Computed values

Q: What does RPBE give for Mg migration in bulk Al (remark: the same calculation in r2SCAN missed its lab check)?
A: The substitutional Mg energy relative to the most stable Mg site there is 0.00 eV and the energy of substitutional Mg paired with an Al-site vacancy, relative to the lowest-energy Mg state there is 0.63 eV.